First-principles data

According to r²SCAN, La₂SiO₄(CN₂) (space group P2₁/c, no. 14) has a u_rms(C) along a at 298 K of 0.081 Å, a u_rms(C) along b at 298 K of 0.082 Å, an rms thermal displacement of C atoms parallel to c at 298 K of 0.095 Å, a u_rms(O) along a at 298 K of 0.100 Å, a u_rms(O) along b at 298 K of 0.101 Å and an rms thermal displacement of O atoms parallel to c at 298 K of 0.098 Å.
At the r²SCAN level, RbLuBeF₆ (space group P2₁/m, no. 11) shows a u_rms(Rb) along a at 298 K of 0.119 Å, a u_rms(Rb) along b at 298 K of 0.112 Å, an rms thermal displacement of Rb atoms parallel to c at 298 K of 0.117 Å, a u_rms(Lu) along a at 298 K of 0.078 Å, a u_rms(Lu) along b at 298 K of 0.067 Å and an rms thermal displacement of Lu atoms parallel to c at 298 K of 0.075 Å.
At the r²SCAN level, MgAs₂O₆ (space group P3̄1m, no. 162) shows an rms thermal displacement of Mg atoms parallel to c at 298 K of 0.073 Å, an rms displacement of Mg perpendicular to c at 298 K of 0.077 Å, an rms thermal displacement of As atoms parallel to c at 298 K of 0.062 Å, an rms displacement of As perpendicular to c at 298 K of 0.050 Å, an rms thermal displacement of O atoms parallel to c at 298 K of 0.069 Å and an rms displacement of O perpendicular to c at 298 K of 0.065 Å.
At the r2SCAN+rVV10 level, CrPSe2S2 (space group C2/m) shows a u_rms(Se) along a at 298 K of 0.090 Å, a u_rms(Se) along b at 298 K of 0.095 Å, an rms thermal displacement of Se atoms parallel to c at 298 K of 0.110 Å, a u_rms(S) along a at 298 K of 0.110 Å, a u_rms(S) along b at 298 K of 0.112 Å and an rms thermal displacement of S atoms parallel to c at 298 K of 0.124 Å.
At the r2SCAN+U level, FeOF (space group P4₂/m, no. 84) shows an rms thermal displacement of Fe atoms parallel to c at 298 K of 0.062 Å, an rms displacement of Fe perpendicular to c at 298 K of 0.071 Å, an rms thermal displacement of O atoms parallel to c at 298 K of 0.070 Å, an rms displacement of O perpendicular to c at 298 K of 0.084 Å, an rms thermal displacement of F atoms parallel to c at 298 K of 0.086 Å and an rms displacement of F perpendicular to c at 298 K of 0.089 Å.
At the r2SCAN+rVV10 level, Tl₂SiSe₃ (space group P1̄, no. 2) shows a u_rms(Se) along a at 298 K of 0.173 Å, a u_rms(Se) along b at 298 K of 0.169 Å and an rms thermal displacement of Se atoms parallel to c at 298 K of 0.150 Å.
At the r2SCAN+rVV10 level, RbKCa2Sb2 (space group P4mm) shows an rms thermal displacement of Sb atoms parallel to c at 298 K of 0.131 Å and an rms displacement of Sb perpendicular to c at 298 K of 0.123 Å.
At the r2SCAN+rVV10 level, CsAg2I3 (space group Pnma) shows a u_rms(Cs) along a at 298 K of 0.262 Å, a u_rms(Cs) along b at 298 K of 0.175 Å, an rms thermal displacement of Cs atoms parallel to c at 298 K of 0.228 Å, a u_rms(Ag) along a at 298 K of 0.232 Å, a u_rms(Ag) along b at 298 K of 0.175 Å and an rms thermal displacement of Ag atoms parallel to c at 298 K of 0.217 Å.
At the r2SCAN+rVV10 level, SrCaMgAsP (space group Cmc2₁, no. 36) shows a u_rms(Mg) along a at 298 K of 0.087 Å, a u_rms(Mg) along b at 298 K of 0.096 Å, an rms thermal displacement of Mg atoms parallel to c at 298 K of 0.107 Å, a u_rms(As) along a at 298 K of 0.079 Å, a u_rms(As) along b at 298 K of 0.089 Å and an rms thermal displacement of As atoms parallel to c at 298 K of 0.117 Å.
According to r2SCAN+rVV10, Mg₂Al₂Se₅ (space group P3̄m1, no. 164) has an rms thermal displacement of Mg atoms parallel to c at 298 K of 0.118 Å, an rms displacement of Mg perpendicular to c at 298 K of 0.111 Å, an rms thermal displacement of Al atoms parallel to c at 298 K of 0.101 Å, an rms displacement of Al perpendicular to c at 298 K of 0.098 Å, an rms thermal displacement of Se atoms parallel to c at 298 K of 0.099 Å and an rms displacement of Se perpendicular to c at 298 K of 0.098 Å.
According to r²SCAN, Ca3Ta2O8 (space group C2/c) has a u_rms(Ca) along a at 298 K of 0.089 Å, a u_rms(Ca) along b at 298 K of 0.079 Å, an rms thermal displacement of Ca atoms parallel to c at 298 K of 0.106 Å, a u_rms(Ta) along a at 298 K of 0.071 Å, a u_rms(Ta) along b at 298 K of 0.066 Å and an rms thermal displacement of Ta atoms parallel to c at 298 K of 0.066 Å.
At the r²SCAN level, khatyrkite (CuAl₂) shows an rms thermal displacement of Cu atoms parallel to c at 298 K of 0.068 Å, an rms displacement of Cu perpendicular to c at 298 K of 0.085 Å, an rms thermal displacement of Al atoms parallel to c at 298 K of 0.092 Å and an rms displacement of Al perpendicular to c at 298 K of 0.094 Å.
According to r²SCAN, Ru-1212 (Sr₂GdCu₂RuO₈) (space group P4/mbm, no. 127) has an rms thermal displacement of Sr atoms parallel to c at 298 K of 0.088 Å, an rms displacement of Sr perpendicular to c at 298 K of 0.089 Å, an rms thermal displacement of Gd atoms parallel to c at 298 K of 0.070 Å, an rms displacement of Gd perpendicular to c at 298 K of 0.063 Å, an rms thermal displacement of Cu atoms parallel to c at 298 K of 0.081 Å and an rms displacement of Cu perpendicular to c at 298 K of 0.056 Å.
According to r²SCAN, scheelite-type KTcO₄ has an rms thermal displacement of K atoms parallel to c at 298 K of 0.136 Å, an rms displacement of K perpendicular to c at 298 K of 0.149 Å, an rms thermal displacement of Tc atoms parallel to c at 298 K of 0.128 Å, an rms displacement of Tc perpendicular to c at 298 K of 0.122 Å, an rms thermal displacement of O atoms parallel to c at 298 K of 0.160 Å and an rms displacement of O perpendicular to c at 298 K of 0.158 Å.
At the r2SCAN+rVV10 level, In₃Te₄ (space group R3̄m, no. 166) shows an rms thermal displacement of In atoms parallel to c at 298 K of 0.147 Å, an rms displacement of In perpendicular to c at 298 K of 0.132 Å, an rms thermal displacement of Te atoms parallel to c at 298 K of 0.122 Å and an rms displacement of Te perpendicular to c at 298 K of 0.127 Å.
According to r²SCAN, Y₃NiAl₃Ge₂ (space group P6̄2m, no. 189) has an rms thermal displacement of Y atoms parallel to c at 298 K of 0.072 Å, an rms displacement of Y perpendicular to c at 298 K of 0.073 Å, an rms thermal displacement of Ni atoms parallel to c at 298 K of 0.077 Å, an rms displacement of Ni perpendicular to c at 298 K of 0.090 Å, an rms thermal displacement of Al atoms parallel to c at 298 K of 0.083 Å and an rms displacement of Al perpendicular to c at 298 K of 0.083 Å.